DFT results

## Ba3O9SrTa2 (P-3m1), -0.8% biaxial strain parallel to (11-20)
PBEsol results
ε_zz (z normal to the (11-20) plane): 0.587 %

## Ge4SiSn3 (P3m1), -1.2% biaxial strain parallel to (11-20)
PBEsol results
ε_zz (z normal to the (11-20) plane): 0.681 %

## wurtzite CdS (P63mc), -2.4% biaxial strain parallel to (11-20)
PBEsol results
ε_zz (z normal to the (11-20) plane): 2.889 %

## Na3As-type Li3P, +0.5% biaxial strain parallel to (11-20)
PBE results
ε_zz (z normal to the (11-20) plane): -0.143 %

## GeSi (P-3m1), +2.4% biaxial strain parallel to (11-20)
PBE results
ε_zz (z normal to the (11-20) plane): -0.897 %

## Cd3Mg2O8Zn3 (P3m1), -1.2% biaxial strain parallel to (11-20)
PBEsol results
ε_zz (z normal to the (11-20) plane): 1.545 %

## As3Ga5Sb2 (R3m), +2.4% biaxial strain parallel to (11-20)
PBEsol results
ε_zz (z normal to the (11-20) plane): -1.389 %

## NbO6Zr2 (P-3m1), -1% biaxial strain parallel to (11-20)
PBE results
ε_zz (z normal to the (11-20) plane): 1.011 %

## Hf2MgO6Zn (R3), +1% biaxial strain parallel to (11-20)
r2SCAN results
ε_zz (z normal to the (11-20) plane): -0.798 %

## C3GeSi3Sn (P3m1), +1.2% biaxial strain parallel to (11-20)
PBE results
ε_zz (z normal to the (11-20) plane): -0.635 %

## GaAl4As5 (R3m), +1% biaxial strain in the (11-20) plane
PBEsol results
ε_zz (z normal to the (11-20) plane): -0.588 %

## corundum-type In2O3, +2% biaxial strain parallel to (11-20)
PBEsol results
ε_zz (z normal to the (11-20) plane): -1.891 %

## AlMg2Mn3Se8 (R-3m), +1% biaxial strain parallel to (11-20)
PBEsol results
ε_zz (z normal to the (11-20) plane): -0.977 %

## MoN2W (P-3m1), +2% biaxial strain parallel to (11-20)
PBEsol results
ε_zz (z normal to the (11-20) plane): -1.413 %

## GeMoO6Sr (P312), -0.75% biaxial strain parallel to (11-20)
PBE results
ε_zz (z normal to the (11-20) plane): 0.653 %

## Al2Ga2InP5 (R3m), +1.5% biaxial strain parallel to (11-20)
PBEsol results
ε_zz (z normal to the (11-20) plane): -0.882 %

## AlN, -3% biaxial strain parallel to (11-20)
PBE results
ε_zz (z normal to the (11-20) plane): 2.178 %

## rhombohedral Sb (R-3m), +0.75% biaxial strain in the (11-20) plane
PBEsol results
ε_zz (z normal to the (11-20) plane): -0.468 %

## alpha-N2SZr2, +1.2% biaxial strain parallel to (11-20)
PBEsol results
ε_zz (z normal to the (11-20) plane): -1.006 %

## hexagonal Na3Sb (P63/mmc), +2.4% biaxial strain parallel to (11-20)
PBEsol results
ε_zz (z normal to the (11-20) plane): -1.162 %

## Co3Cu (P-3m1), -0.75% biaxial strain parallel to (11-20)
PBEsol results
ε_zz (z normal to the (11-20) plane): 0.603 %

## PdSeTe (P3m1), -1% biaxial strain parallel to (11-20)
PBE+D3(BJ) results
ε_zz (z normal to the (11-20) plane): 1.054 %

## AlCo6Mo (P-6m2), +0.8% biaxial strain parallel to (11-20)
PBE results
ε_zz (z normal to the (11-20) plane): -0.684 %

## alpha-N4Si3, -0.5% biaxial strain parallel to (11-20)
PBEsol results
ε_zz (z normal to the (11-20) plane): 0.342 %

## AlInN2 (P3m1), +1% biaxial strain parallel to (11-20)
PBEsol results
ε_zz (z normal to the (11-20) plane): -0.750 %

## wurtzite MgTe (P63mc), -1% biaxial strain parallel to (11-20)
PBEsol results
ε_zz (z normal to the (11-20) plane): 1.132 %

## Al3As2P (P3m1), +1.5% biaxial strain parallel to (11-20)
PBE results
ε_zz (z normal to the (11-20) plane): -0.822 %

## wurtzite HgTe (P63mc), -0.75% biaxial strain parallel to (11-20)
LDA results
ε_zz (z normal to the (11-20) plane): 0.830 %

## Fe2Rh3In (P-3m1), +0.5% biaxial strain in the (11-20) plane
PBEsol results
ε_zz (z normal to the (11-20) plane): -0.473 %

## Zr2CS MAX phase (P63/mmc), -1.2% biaxial strain in the (11-20) plane
r2SCAN results
ε_zz (z normal to the (11-20) plane): 0.791 %

## CdPbSSe (R3m), +1% biaxial strain in the (11-20) plane
PBEsol results
ε_zz (z normal to the (11-20) plane): -0.992 %

## 6H-CSi (P63mc), -1.2% biaxial strain parallel to (11-20)
PBEsol results
ε_zz (z normal to the (11-20) plane): 0.456 %